Simulation summary

* interstitial oxygen near the interface between amorphous ZrO$_2$ and the underlying amorphous Al$_2$O$_3$, 0.9 Å from interface 1 in a-Al$_2$O$_3$, coordinated by 2 Al and 1 Zr in the +2 charge state and by 3 Al in the -2 charge state: HSE06 (remark: one site in one model; a metastable level; the defect moves or rebonds away from this site; its depth differs with its charge; this method missed its lab check) transition level above valence band of amorphous ZrO2 (0/-1) 3.12 eV, transition level below conduction band of amorphous ZrO2 (0/-1) 1.94 eV, transition level above valence band of amorphous Al2O3 (0/-1) 3.14 eV, transition level below conduction band of amorphous Al2O3 (0/-1) 2.30 eV
* an O vacancy near the interface of amorphous ZrO2 on amorphous SiO2, 0.3 Å into the amorphous ZrO2 from interface 1: TASK (remark: one site in one model; a metastable level in HSE06; a lower structure may be missing; the same calculation in HSE06 missed its lab check) transition level above valence band of amorphous ZrO2 (+2/+1) 4.00 eV